Computed values

According to HSE, Nb on Hf's site near the interface of monoclinic HfO2(001) on amorphous SiO2 (1.0 Å into the monoclinic HfO2 from interface 2, at a site bonded to 7 O) (remark: one site in one model; this method missed its lab check) has a vertical charge-transition level from +1 to 0, measured from the m-HfO2 valence-band maximum of 5.41 eV, a reorganization energy in the final charge state, q = +1 → 0 of 1.28 eV, a vertical charge-transition level from 0 to +1, measured from the m-HfO2 valence-band maximum of 2.98 eV, a reorganization energy in the final charge state, q = 0 → +1 of 1.15 eV and a ΔQ between the relaxed geometries of charge states +1 and 0 of 4.1 amu^½ Å.